First-principles data

Within GGA-PBEsol, rock-salt CoO (Fm-3m) (-1.6% biaxial strain in the (110) plane) (remark: not the ground state) is found to have a volumetric mass density of 6.900 g/cc, an average nearest-neighbor distance of 2.046 Å, a distance from cobalt to the closest atom in its first coordination shell of 2.046 Å, a longest center-to-vertex distance in the Co coordination polyhedron of 2.100 Å and a strain perpendicular to the (110) plane of 3.542 %. In experiments on unstrained CoO (rock salt, Fm-3m), the density is 6.44 g/cm³ (303 K, X-ray density). Cd4MnS4Se (I-4) (spins alternating (001) planes) was studied in r²SCAN, where its volumetric mass density equals 4.668 g/cc and its average nearest-neighbor distance equals 2.496 Å.